DFT results

| crystal | case | functional | remark | enthalpy minus the summed enthalpies of the isolated reactants, all at 298 K [kJ mol⁻¹] |
|---|---|---|---|---|
| product complex of the gas-phase reaction Si(CH3)3(OCH3) + Si(OH)2(OSiH3)2 → Si(CH3)3(OSi(OH)(OSiH3)2) + CH3OH | singlet; second reactant: a molecular model of a geminal silanol; surface modeled: silica | ωB97M-V//ωB97X-D3(BJ) | not checked against measurements | -57.5 |
| product adduct in the gas-phase ligand-exchange reaction of SiHCl3 with AlH(CH3)2 to give SiH2Cl2 and Al(CH3)2Cl | spin-zero state | PBE0-D3(BJ)//ωB97X-D3(BJ) | not checked against measurements | -111.7 |
| encounter complex for gas-phase conversion of WOF4 and AlH(CH3)2 into WH(O)F3 and Al(CH3)2F by ligand exchange | spin-zero state | ωB97M-V//ωB97X-D3(BJ) | not checked against measurements | -99.4 |
| the product complex of the gas-phase ligand exchange InF3 + Al(CH3)2Cl → InClF2 + Al(CH3)2F | singlet | ωB97M-V//ωB97X-D3(BJ) | not checked against measurements | -272.1 |
| reactant complex of the gas-phase protolysis Cu(Me-amd) + HI → CuI + HMe-amd | singlet; HMe-amd: N,N'-dimethylacetamidine, Me-amd: N,N'-dimethylacetamidinate | PW6B95-D3(BJ)//ωB97X-D3(BJ) | not checked against measurements | -94.0 |
| the reactant complex of the gas-phase protolysis WCl5 + CH3CH(CH3)OH → W(CH3CH(CH3)O)Cl4 + HCl | doublet | PW6B95-D3(BJ)//ωB97X-D3(BJ) | not checked against measurements; strong spin-orbit coupling is left out | -88.2 |
| reactant complex of the gas-phase reaction CH3C(O)OH + Si(CH3)(OSiH3)3 → CH4 + Si(OSiH3)3(OC(O)(CH3)) | singlet; second reactant: a molecular model of a methyl; surface modeled: a low-k organosilicate | PBE0-D3(BJ)//ωB97X-D3(BJ) | not checked against measurements | -31.9 |
| intermediate formed when TiI4 undergoes gas-phase ligand exchange with AlH(CH3)2 to yield TiHI3 and Al(CH3)2I | in the singlet state, with the new bonds and those yet to be cleaved | r2SCAN-D4//ωB97X-D3(BJ) | not checked against measurements | -81.4 |
| product complex of the gas-phase ligand exchange Ru(C2H5)Cp(CO)2 + AlCl3 → RuCpCl(CO)2 + Al(C2H5)Cl2 | spin-zero state | PBE0-D3(BJ)//ωB97X-D3(BJ) | not checked against measurements | -71.3 |
| reactant complex of the gas-phase oxidative addition Ru(CH3)Cp(CO) + Si2H6 → Ru(SiH3)2(CH3)Cp(CO) | spin-zero state | PBE0-D3(BJ)//ωB97X-D3(BJ) | not checked against measurements | -167.2 |
| intermediate of the gas-phase silylation Ru(MeCp)2 + SiH4 → Ru(MeCp)(SiH3) + MeCpH | singlet, whose only reacting bonds are the old Ru-C and the new Ru-Si; MeCpH: 1-methylcyclopentadiene | PW6B95-D3(BJ)//ωB97X-D3(BJ) | not checked against measurements | 114.3 |
| pre-reaction complex of the gas-phase insertion MoO2I2 + SiF2 → MoO2(SiF2I)I | spin-zero state | PBE0-D3(BJ)//ωB97X-D3(BJ) | not checked against measurements | -32.3 |
| intermediate formed when TiCl4 undergoes gas-phase ligand exchange with AlH(CH3)2 to yield TiHCl3 and Al(CH3)2Cl | in the singlet state, with the new bonds and those yet to be cleaved | ωB97M-V//ωB97X-D3(BJ) | not checked against measurements | -80.0 |
| product adduct in the gas-phase ligand-exchange reaction of InF3 with Zn(C2H5)2 to give In(C2H5)F2 and Zn(C2H5)F | spin-zero state | PBE0-D3(BJ)//ωB97X-D3(BJ) | not checked against measurements | -243.9 |
| the product complex of the gas-phase abstraction TaCl5 + CH3 → TaCl4 + CH3Cl | doublet | PBE0-D3(BJ)//ωB97X-D3(BJ) | not checked against measurements; strong spin-orbit coupling is left out | -33.4 |
| the reactant complex of the gas-phase abstraction Ru(EtCp)(dmpd) + OH → Ru(CH3C(CH2)CHC(CH2)CH2)(EtCp) + H2O | doublet; dmpd: 2,4-dimethylpentadienyl | ωB97M-V//ωB97X-D3(BJ) | not checked against measurements | -102.9 |
| MoCl5···HCOOH precursor complex on the gas-phase protolysis pathway to Mo(HCOO)Cl4 + HCl | doublet spin state | PW6B95-D3(BJ)//ωB97X-D3(BJ) | not checked against measurements | -66.9 |
| product complex of the gas-phase abstraction MoH2Cp2 + H → MoHCp2 + H2 | doublet spin state | PW6B95-D3(BJ)//ωB97X-D3(BJ) | not checked against measurements | -154.0 |
| product complex of the gas-phase ligand exchange Nb((CH3)3CN)(N(CH3)2)3 + Al(CH3)3 → Nb((CH3)3CN)(N(CH3)2)2(CH3) + Al(N(CH3)2)(CH3)2 | spin-zero state | PBE0-D3(BJ)//ωB97X-D3(BJ) | not checked against measurements | -150.8 |
| an intermediate of the gas-phase oxidative addition Co(CH2CHCH2)(CO)2 + H2 → CoH2(CH2CHCH2)(CO)2 | singlet, with both the old and the new bonds | r2SCAN-D4//ωB97X-D3(BJ) | not checked against measurements | -11.6 |
| the product complex of the gas-phase ligand exchange MoCl4 + Al(N(CH3)2)3 → Mo(N(CH3)2)Cl3 + Al(N(CH3)2)2Cl | triplet | ωB97M-V//ωB97X-D3(BJ) | not checked against measurements | -228.7 |
| product complex of the gas-phase reaction Hf(CH3O)(MeCp)2(CH3) + Si(NH2)4 → Hf(CH3O)(MeCp)2(NH2) + Si(CH3)(NH2)3 | singlet; second reactant: a molecular model of an amino group; surface modeled: silicon nitride | ωB97M-V//ωB97X-D3(BJ) | not checked against measurements | -44.9 |
| product adduct in the gas-phase ligand-exchange reaction of Nb(CH3O)5 with SiH2Cl2 to give Nb(CH3O)4Cl and SiH2ClOCH3 | spin-zero state | PW6B95-D3(BJ)//ωB97X-D3(BJ) | not checked against measurements | -121.5 |
| intermediate local minimum on the gas-phase silylation path from Ir(CH2CHCH2)(CO)3 + Si2H6 to Ir(SiH3)(CO)3 + SiH3CH2CHCH2 | spin singlet, Ir-C retained and Ir-Si formed, other reacting bonds absent | PW6B95-D3(BJ)//ωB97X-D3(BJ) | not checked against measurements | -70.8 |
| reactant complex of the gas-phase reaction HfCpCl3 + cyclo[OSiH2OSiH2] → Hf(OSiH2OSiH2(cyclo[CHCHCHCHCH]))Cl3 | singlet; second reactant: a molecular model of a siloxane ring of two Si; surface modeled: silica | PBE0-D3(BJ)//ωB97X-D3(BJ) | not checked against measurements | -69.9 |
| intermediate minimum on the potential energy surface for the gas-phase oxidative addition Ni(PF3)3 + HI → NiHI(PF3)3 | in the singlet state, with the new bonds and those yet to be cleaved | PW6B95-D3(BJ)//ωB97X-D3(BJ) | not checked against measurements | -54.0 |
| entrance-channel complex of the gas-phase Zn(C2H5)2 + OH → Zn(CH3CH)(C2H5) + H2O abstraction | doublet spin state | ωB97M-V//ωB97X-D3(BJ) | not checked against measurements | -169.3 |
| reactant complex of the gas-phase abstraction Ir(MeCp)(chd) + NH2 → Ir(cyclo[CH2CHCHCHCHCH])(MeCp) + NH3 | doublet; chd: 1,3-cyclohexadiene | PW6B95-D3(BJ)//ωB97X-D3(BJ) | not checked against measurements | -82.2 |
| RhCl(PF3)···HI precursor complex on the gas-phase oxidative-addition pathway to RhHClI(PF3) | triplet spin state | PW6B95-D3(BJ)//ωB97X-D3(BJ) | not checked against measurements | -52.2 |
| reactant complex of the gas-phase oxidative addition Ir(acac) + NH3 → IrH(acac)(NH2) | singlet; acac: acetylacetonate | PW6B95-D3(BJ)//ωB97X-D3(BJ) | not checked against measurements | -165.7 |
| RuOF4···CH3OH reactant complex on the gas-phase addition pathway to Ru(CH3O)(OH)F4 | spin-zero state | ωB97M-V//ωB97X-D3(BJ) | not checked against measurements | -44.9 |
| the reactant complex of the gas-phase oxygen transfer MoCp2 + N2O → MoOCp2 + N2 | triplet | r2SCAN-D4//ωB97X-D3(BJ) | not checked against measurements | -10.8 |